Within r2SCAN+U, MgMnO3 (space group Cmcm) is found to have a volume of 9.0 Å³ per atom. Li2Sc2CO2 (space group R-3m) was studied in DFT-PBEsol, where its static dielectric constant equals 45.5. Within DFT-r2SCAN, Fe2Pd (space group Fd-3m) is found to have a volume of 13.1 Å³ per atom. Pb4MgSeS4 (space group I4/m) was studied in r2SCAN+rVV10, where its density equals 6.99 g/cm³, its energy above competing phases equals 49 meV/atom and its cohesive energy equals 3.75 eV/atom. PrCuO3 (space group R-3c) was studied in r2SCAN+U (remark: 4f moments left out), where its largest atomic moment equals 0.80 μB, its magnetisation equals 0.00 T and its lead of parallel spins over the best other order equals -195 meV per magnetic atom. Within MPB, on r2SCAN+rVV10 with the gap of HSE06, AgAsSe2 (space group R-3) is found to have a least pitch of two waveguides at 1550 nm of 1044 nm. Experiment gives HgO (Pnma) a density of 11.14 g/cm³ (298 K). Within r2SCAN+D4, HgO (space group P6_3/mmc) is found to have a density of 10.73 g/cm³, an energy above competing phases of 166 meV/atom and a states at Fermi level of 0.05 per eV per atom. Within DFT-r2SCAN, Ti2NbWC4 (space group I-4m2) is found to have a bulk modulus of 311 GPa. Within DFT-r2SCAN, Hf3C2N (space group P-3m1) is found to have a volume of 12.2 Å³ per atom. Within DFT-r2SCAN, CaZn9Si2 (space group I4_1/amd) is found to have a volume of 15.9 Å³ per atom. Sr2InO(OH)3 (space group R3m) (gap: G0W0) was studied in G0W0@r2SCAN, where its computed least direct gap by G0W0, before the exciton equals 3.19 eV. ZnGaGeN3 (space group Cm) (temperature: 300, grain: 20) was studied in DFT-r2SCAN, where its lattice thermal conductivity along c at 300 K by the Boltzmann equation in r2SCAN equals 67.88 W/(m K). BaSr2V2O8 (space group R-3m) was studied in r2SCAN+rVV10, where its formation energy equals -3.19 eV per atom. the CaPt3O6 (001) surface (space group Immm) was studied in DFT-r2SCAN, where its work function equals 5.47 eV. Ca3Sc4O8 (space group Cmcm) was studied in r2SCAN, from the optical spectrum, where its plasma energy of the free electrons equals 2.72 eV. Within r2SCAN+U, NiSnSi2O7 (space group C2) is found to have a largest atomic moment of 1.74 μB, a magnetisation of 0.00 T and a lead of parallel spins over the best other order of -1 meV per magnetic atom.